Calculated properties

- orthorhombic K2SI3Br3 [Fmm2], +2.4% (001) biaxial strain: DFT-LDA energy relative to the unstrained cell 2.829 meV/atom, mean in-plane stress, positive in tension 0.524 GPa
- tetragonal Hg4SSeTe2 [I-4], (100) plane strained biaxially by +2.4%, remaining dimensions unchanged: DFT (PBEsol) energy relative to the unstrained cell 9.666 meV/atom, mean in-plane stress, positive in tension 2.174 GPa
- trigonal Ca2AsI [P3m1], +3.38% shear deformation between [0001] and [1-100]: DFT (PBEsol) energy relative to the unstrained cell -0.228 meV/atom, shear stress -0.053 GPa
- tetragonal Ta2Co [I4/mcm], uniaxial strain ε = -1.5% along [110]: EAM (force field) energy relative to the unstrained cell 2.141 meV/atom, uniaxial stress, positive in tension -2.845 GPa